[DFT (PBEsol)] germanium selenide (P6_3/mmc, no. 194), under an applied pressure of 1 GPa: average DOS within approximately ±0.2 eV of the Fermi level = 0.173 states/eV per atom, avg. Fermi velocity vF = 7.085 10⁵ m/s
[DFT (PBEsol)] SSbSc2 (R-3m, no. 166): average DOS within approximately ±0.2 eV of the Fermi level = 0.476 states/eV per atom, avg. Fermi velocity vF = 4.705 10⁵ m/s, Voigt–Reuss–Hill shear modulus = 50.16 GPa, VRH-averaged elastic modulus E = 126.3 GPa, elastic stiffness constant C11 = 142.0 GPa, elastic stiffness constant C12 = 43.26 GPa